| Crystal | Space group | System | Theory | Remark | Result |
|---|---|---|---|---|---|
| SiHI3 adsorbate on Ru/Si-terminated RuSi(110) in the CsCl structure | - | - | detailed balance with unit sticking on optB88-vdW//rev-vdW-DF2 | the same calculation in rev-vdW-DF2 missed its lab check on binding energies | lg(k_des/s⁻¹) at T = 200 °C 6.0; lg(k_des/s⁻¹) at T = 300 °C 7.9; lg(k_des/s⁻¹) at T = 400 °C 9.2 |
| polar Pca2₁ Hf0.5Zr0.5O2 with cation-site fractions of 12.5% Ga and 12.5% Nb | - | zero pressure, single Hf12Zr12Ga4Nb4O64 SQS realization, uniform (no nucleation or domain walls) switching through the tetragonal phase | DFT-LDA | not checked against measurements; the tetragonal structure is distorted | energy barrier for polarization reversal 17.6 meV per formula unit; ΔE between final and initial polarization states, E_final − E_initial, with dopants kept on their original sites -6.7 meV per formula unit; c-axis spontaneous polarization, half the polarization change on switching 44.2 μC/cm² |
| a-InGaZnO4 obtained at a quenching rate of 270 K ps⁻¹ | - | O atom (bonded to 1 In, 1 Ga and 2 Zn; 2.31 Å from the defect) at an O vacancy (charge 0; the missing O was bonded to 1 In and 2 Ga; nearest metals Ga at 1.4 Å, Ga at 1.5 Å, In at 2.3 Å, In at 3.3 Å and In at 3.7 Å) | HSE06 on r2SCAN geometries | such values missed their lab check; a learned potential made the glass; includes a lasting rearrangement of the glass | oxygen-17 quadrupolar coupling C_Q -0.88 MHz |
| clean Cu(100) single-crystal surface | - | ordered monolayer of the amine C4H11N (R-NH2 → RNH2*, R = butyl), packing density 3.94 molecules/nm², 1 per supercell | rev-vdW-DF2 | this kind of calculation missed its lab check; such changes were mostly too negative | coating-induced work function change -2.40 eV |
| 3C-SiC (F-43m) with Sn on 0.926% of the C sites (4.5×10²⁰ cm⁻³) | - | periodic array of neutral dopants, at the undoped r2SCAN lattice, no spin-orbit coupling | TASK on r2SCAN geometries | not checked against measurements | electron–dopant scattering potential (rms matrix element × cell volume) for states 1.44 Å⁻¹ apart and 0.00 eV from the band edge 110 eV Å³ |
| TaP | I41md, No. 109 | - | r2SCAN+rVV10//rev-vdW-DF2 | not checked against measurements | formation free energy at 200 °C with harmonic phonons, referenced to solid Ta and black phosphorus -1.005 eV atom⁻¹; formation free energy at 300 °C with harmonic phonons, referenced to solid Ta and black phosphorus -0.996 eV atom⁻¹; formation free energy at 400 °C with harmonic phonons, referenced to solid Ta and black phosphorus -0.988 eV atom⁻¹ |
| amorphous phase of In-Ga-Zn-O with 1:1:4 cation stoichiometry | - | O atom (bonded to 1 In and 3 Zn; 3.59 Å from the defect) at an O vacancy holding two H (charge +2; as one H on metal and a hydroxyl; the missing O was bonded to 1 In and 3 Zn; nearest metals Zn at 1.9 Å, Zn at 2.0 Å, Zn at 2.4 Å, In at 2.6 Å and Ga at 3.1 Å) | r2SCAN meta-GGA | such values missed their lab check; a learned potential made the glass | oxygen-17 quadrupolar coupling C_Q -1.98 MHz; asymmetry η_Q of the quadrupole coupling tensor 0.83 |
| the gas-phase dissociative ionization e⁻ + RhCl3 → RhCl2⁺ + Cl + 2 e⁻ | - | - | CCSD(T)//ωB97X-D3(BJ) | not checked against measurements; a ground state's spin is unsure | reaction threshold energy from thermochemistry at 0 K 12.19 eV |